Compound, System, Method, Remark, "r(Si–N) for the bond formed, product structure [Å]"
a-Si3N4 with 4.3 NH2/nm² and 4.3 NH/nm², "reaction N-H* + Si2Cl6 → N-Si(SiCl3)Cl2* + HCl, A = 1.16 nm² per cell", r2SCAN+rVV10, its edge-sharing tetrahedra may be unusually reactive; one patch of a glass that a learned potential made; the slab has a lower form, 1.68